## FeCo4Ga3 (No. 123)
r2SCAN results
shear modulus G: 98 GPa
elastic modulus (E): 250 GPa

## MgBeWMoN4 (No. 160)
r2SCAN results
shear modulus G: 166 GPa
elastic modulus (E): 415 GPa

## Na2FeMoO4 (No. 10)
r²SCAN+U results
shear modulus G: 71 GPa
elastic modulus (E): 177 GPa

## InMo2N3 (No. 194)
r2SCAN results
mean atomic volume: 11.8 Å³/atom

## Bi2Zn2Mn3In4Te8 (No. 5)
r²SCAN+rVV10 results
net spin moment: 0.00 Bohr magnetons per atom

## TiMo2Si (P42/mmc)
r2SCAN results
incompressibility: 222 GPa

## MnZn2 (107) (No. 139)
r2SCAN results
surface energy σ: 1.30 J m-2

## Mn4Rh2IrPt (No. 139), reaction: release_Mn
the RPA on a reaction (on r²SCAN's orbitals) results
energy required to release solid manganese within the random phase approximation: 0.76 eV per Mn atom

## MnPd5 (P6/mmm)
r2SCAN results
mean atomic volume: 16.9 Å³/atom

## ZrTa2O7 (No. 62)
r²SCAN+rVV10 results
net spin moment: 0.00 Bohr magnetons per atom

## Al4Ge3SiSe4 (No. 156)
r²SCAN+rVV10 results
remark: the crystal is unstable
energy cost of selenium loss to the elemental solid: 1.66 eV per Se atom

## CoPd5Sb3 (No. 38)
r2SCAN results
crystal density: 10.33 g cm⁻³
decomposition energy ΔE_d (compound minus competing phases): 98 meV atom⁻¹
E_coh: 3.95 eV atom⁻¹
density of states at the Fermi level: 0.44 per eV per atom

## Mn2Co3Be20Al5 (No. 119)
r2SCAN results
ΔH_f: -0.26 eV atom⁻¹

## MnIr3O8 (No. 71)
r2SCAN results
remark: the magnetic order is undecided
largest local moment: 2.46 Bohr magnetons
spontaneous magnetization: 0.20 T
absolute spin polarisation at the Fermi level: 45 %
ferromagnetic stabilization energy relative to the lowest competing magnetic order: -1.1 meV per magnetic atom

## Nb3Mn (No. 71)
PBEsol+DMFT at 600 K with a fixed double counting, paramagnetic results
paramagnetic DMFT band gap: 0.0 eV
m*/m_band (DMFT): 1.16
Sommerfeld parameter γ per f.u. in dynamical mean-field theory (DMFT): 7.1 mJ/(mol K²)
DMFT instantaneous local magnetic moment: 1.96 Bohr magnetons
long-time local moment from DMFT: 0.15 Bohr magnetons

## Sc12Ni5In (No. 71)
r2SCAN results
ΔH_f: -0.37 eV atom⁻¹

## BiSbSe4 (No. 12)
r²SCAN+rVV10 results
ΔH_f: -0.27 eV atom⁻¹

## SrSb2Te4 (No. 62)
r²SCAN+rVV10 results
ΔH_f: -0.62 eV atom⁻¹

## CoFeIn2Th4As2O10 (No. 115)
r2SCAN results
net spin moment: 0.00 Bohr magnetons per atom

## CsPO3 (No. 64)
r2SCAN results
ΔH_f: -2.44 eV atom⁻¹
lab value: CsPO3 (phase not stated): formation enthalpy -296.7 kcal/mol (298 K)

## RuVO4 (No. 109)
r²SCAN+U results
mean atomic volume: 10.2 Å³/atom

## CoMnN2 (I-42d)
r2SCAN results
largest local moment: 2.22 Bohr magnetons
spontaneous magnetization: 0.00 T
absolute spin polarisation at the Fermi level: 97 %

## YFe3Ir2 (No. 191)
r2SCAN results
incompressibility: 154 GPa

## MoF6 (No. 62), nonmagnetic calculation
r²SCAN+U+rVV10 results
crystal density: 3.72 g cm⁻³
lab value: MoF6 (orthorhombic, Pnma): density 3.27 g/cm³ (237 K)